scalar-relativistic Hartree-Fock run on an isolated pair of neutral Si and Kr atoms, lowest electronic state found, classical scattering by the repulsive part of the potential, by centre-of-mass energy (remark: not checked against measurements) finished: transport cross-section σtr at E = 100 eV = 3.96 Å², transport cross-section σtr at E = 300 eV = 2.17 Å², transport cross-section σtr at E = 1000 eV = 1.04 Å², transport cross-section σtr at E = 3000 eV = 0.481 Å²
r2SCAN + a Boltzmann size-effect model run on BeRh in Pm-3m, #221, (001) top surface, current in that plane and perpendicular to [100], single crystal with fully diffuse surfaces (remark: not checked against measurements; its bulk resistivity comes from a calculation that missed its lab check) finished: thin-film resistivity at 295 K and 5 nm thickness = 11.0 μΩ·cm, thin-film resistivity at 295 K and 10 nm thickness = 8.51 μΩ·cm, thin-film resistivity at 295 K and 20 nm thickness = 7.19 μΩ·cm
r2SCAN on PBEsol geometries run on cobalt in P6_3/mmc, #194, randomly located carbon interstitial defects (C_i), 3.1 per 100 lattice sites, begun with parallel moments (remark: this functional tends to overestimate metals' moments) finished: Fermi-level DOS per atom = 0.76 states/(eV atom)
r2SCAN ΔSCF on r2SCAN+rVV10 geometries run on bare amorphous InGaZnO4, N atom (in C8H24N4Ta; bonded to 2 C and Ta; N-C 1.45 Å, N-Ta 2.05 Å) of the adsorbed product of the step Ta(NMe2)5 → Ta(NMe2)4* + NMe2*, coverage 0.86 per nm² (remark: not checked against measurements; one small patch, and a learned potential made the glass; the product may have lower forms) finished: core-level N 1s binding-energy shift (relative to N bonded to 2 C and Ta in gaseous Ta(NMe2)5, the mean over its unlike such atoms) = 0.75 eV, initial-state part of the N 1s shift (relative to N bonded to 2 C and Ta in gaseous Ta(NMe2)5, the mean over its unlike such atoms) = 1.56 eV, final-state (screening) part of the N 1s shift (relative to N bonded to 2 C and Ta in gaseous Ta(NMe2)5, the mean over its unlike such atoms) = -0.81 eV
PBEsol on r2SCAN+rVV10 geometries run on a shorted capacitor of polar (Pca21) Hf0.5Zr0.5O2 (001) between W(110) electrodes, 8 cation planes thick, ordered alloy, bcc W strained to fit the film, abrupt single-domain model, polarization counted from cubic fluorite, with 1/2 O added and 1/2 H added for each outermost cation at its top interface, polarized away from the top interface (remark: not checked against measurements) finished: n-type Schottky barrier shift at the top interface with respect to the stoichiometric case = 0.03 eV
B3LYP-D4/C-PCM run on transition state in the aqueous oxidation of the Si-Si bond of SiH(SiH3)2-SiH3 (a cluster model of silicon) by HOCl, 3 further explicit waters, etchant at 1 mol/L, one-step oxidation; at this point: 2 Si-O bonds form, Si-Si breaks and O-Cl breaks finished: length of the Si–Si bond to the leaving group = 2.430 Å, imaginary frequency magnitude = 340 cm^-1, Si-O distance (forming bond) = 2.715 Å, angle θ between the incipient bond and the bond to the leaving group (LG) = 42 degrees
optB88-vdW//rev-vdW-DF2 run on surface reaction cyclo[CH(SiCl2)CHCHCHCH]* → (C5H5)* + SiCl2* over the Co/Si-terminated (110) plane of CoSi2 (remark: not checked against measurements) finished: energy change of the surface reaction, each species adsorbed on its own = 0.30 eV
rev-vdW-DF2//r2SCAN+rVV10 run on bare Cu(111), reaction Hf(NMe2)4 → Hf(NMe2)3* + NMe2* (Hf(NMe2)4 = tetrakis(dimethylamido)hafnium) at a full inhibitor layer of diethyl sulfide (bound by Et2S → C4H9S* + ½ H2; 2.7 per nm²), 1.48 nm² cell (remark: not checked against measurements; a product has no bond to the surface, and might desorb; the inhibitors move aside, over an unknown barrier) finished: reaction energy from the separated reactants to the adsorbed products = 0.38 eV
ωB97M-V//ωB97X-D3(BJ) run on the gas-phase dissociation Ru(CO)4(PMe3)⁻ → Ru(CO)3(PMe3)⁻ + CO (remark: not checked against measurements; the ion is at best metastable; a dipole-bound anion wouldn't show in this basis) finished: 0 K dissociation energy = 0.25 eV
B2GP-PLYP-D3(BJ)//ωB97X-D3(BJ) run on SiF3 + Cl channel of gas-phase SiF3Cl dissociation (remark: not checked against measurements) finished: ΔE_diss(0 K) = 4.94 eV
r2SCAN ΔSCF run on zinc blende indium phosphide, point defect Si_In, charge +1, atom: P with 1 Si at 2.30 Å and 3 In at 2.62 to 2.63 Å, 2.3 Å from the defect (remark: such values missed their lab check, which had only other elements; one k-point can split like atoms by about 0.3 eV) finished: P 2p core-level binding energy shift from the defect-free crystal = 0.68 eV, initial-state P 2p binding-energy shift with respect to the pristine crystal = 0.65 eV, screening contribution to the P 2p binding-energy shift with respect to the pristine crystal = 0.03 eV
optB88-vdW//rev-vdW-DF2 run on Mo(CH2CHCH2)Cp(CO)2 adsorbed on Mo(110) precovered with 4.6 O per nm², 1.75 nm² cell (remark: the same calculation in rev-vdW-DF2 missed its lab check on clean surfaces) finished: ΔE_ads (negative for stable adsorption) = -4.32 eV